## Pd2GeSi in Pm
DFT-PBE results
density of states within about 0.4 eV of the Fermi level: 0.278 states/eV per atom

## GaInP2 in C2/m
DFT-r2SCAN results
density of states within about 0.4 eV of the Fermi level: 0.435 states/eV per atom

## PdSe2 (palladium diselenide) in Pa-3
rev-vdW-DF2 results
density of states within about 0.4 eV of the Fermi level: 0.573 states/eV per atom

## Sn2S2SeTe in P3m1
PBE+D3(BJ) results
density of states within about 0.4 eV of the Fermi level: 0.251 states/eV per atom

## Li3Zn in Fm-3m, As-on-Zn substitution, 1 in 8
DFT-PBEsol results
density of states within about 0.4 eV of the Fermi level: 0.384 states/eV per atom

## PbSiGe2 in P3m1
LAK results
density of states within about 0.4 eV of the Fermi level: 0.093 states/eV per atom

## Nb3Mo5N8 in Pmm2, neutral N vacancy (site 1 of 4), 32-atom cell
DFT-PBE results
density of states within about 0.4 eV of the Fermi level: 0.374 states/eV per atom

## Ru in Fm-3m
DFT-PBE results
density of states within about 0.4 eV of the Fermi level: 1.013 states/eV per atom